Calculated properties

When a H interstitial in MgO (charge 0, spin 1/2, about Td symmetry, nucleus: Mg with 1 H at 1.87 Å and 6 O at 2.08 to 2.19 Å, 1.87 Å from the atom with the most spin, mean of 4 alike) is calculated with DFT-HSE06 (remark: this charge is never the stable one), the ²⁵Mg quadrupolar coupling constant C_Q is -1.28 MHz, the asymmetry parameter η is 0.00, the integrated spin magnetization in the atom's Voronoi volume is -0.001 electrons, the l = 0 projected spin population in the atom's PAW sphere is -0.001 electrons and the d-orbital spin population in the atom's PAW sphere is 0.002 electrons. We ran r²SCAN+rVV10 on AlMe2(OiPr) adsorbed on bare monoclinic HfO2(-111) (0.76 intact molecules per nm²) (remark: not checked against measurements; counts from the monomer, though the vapour can be largely dimers) and found that its adsorption energy E_ads (negative = exothermic) is -3.51 eV. We ran DFT-HSE06 on nitrogen vacancy near the interface of (0001)-oriented Al0.25Ga0.75N with Al2O3 (Al0.25Ga0.75N side of interface 1, 4.0 Å in, Ga face (0001) against Al2O3, bonded to 2 Al + 2 Ga) (remark: one site in one model; this method missed its lab check) and found that its defect level above the Al0.25Ga0.75N VBM for a change of charge from +1 to 0 with atoms frozen in the initial-state geometry is 4.03 eV, its lattice relaxation energy following the vertical +1 → 0 transition is 0.71 eV, its defect level above the Al0.25Ga0.75N VBM for a change of charge from 0 to +1 with atoms frozen in the initial-state geometry is 2.47 eV, its lattice relaxation energy following the vertical 0 → +1 transition is 0.84 eV and its configuration coordinate displacement ΔQ for the +1/0 transition is 2.7 amu^½ Å. When the reaction MoOF4 → MoOF3* + F* on Cu2O(100) with 5.6 bridging OH per 100 Å² (model for the native oxide on copper) (lateral cell area: 1.43 nm²) is calculated with rev-vdW-DF2//r²SCAN+rVV10 (remark: r2SCAN+rVV10 missed its lab check on barriers; a lower path may exist), the apparent activation energy relative to the separated reactants is -0.19 eV. We ran r²SCAN+rVV10 on Lu-doped zinc-blende AlN (33.3% of cations replaced) (cell and ions relaxed to zero stress, single Al32Lu16N48 SQS cell) (remark: not checked against measurements) and found that its E − E_wz is 97.5 meV per formula unit. We ran r²SCAN ΔSCF on r²SCAN+rVV10 geometries on an O atom (bonded to N) of intact adsorbed N2O on bare a-InGaZnO4 surface (surface concentration Γ = 0.86 nm⁻²) (remark: its lab check passed, but had no case like this; one small patch, and a learned potential made the glass; less sure, as electrons probably drifted into a level that the hole pulls down) and found that its O 1s binding energy (referenced to the vacuum level of the adsorbate-free surface, calibrated to one measured line) is 541.56 eV, its ΔE_B(O 1s) relative to the substrate line is 5.52 eV and its O 1s XPS shift due to final-state effects, measured from the substrate's own peak is 1.47 eV. We ran CCSD(T) with measured sublimation enthalpies on the reaction Rh(CH2CHCHCH2)Cp(g) + 5/6 chd(g) → Rh(s) + 3/2 C6H6(g) + CpH(g) + 4/3 H2(g) (chd: 1,3-cyclohexadiene) and found that its reaction enthalpy at 298 K is -0.77 eV. We ran r²SCAN-D4//ωB97X-D3(BJ) on gaseous Ir(N2) (name: (dinitrogen)iridium) (remark: not checked against measurements) and found that its first vertical ionization energy is 8.45 eV, its adiabatic IP is 8.54 eV and its E(neutral) − E(anion) with both at the neutral equilibrium geometry is 1.20 eV.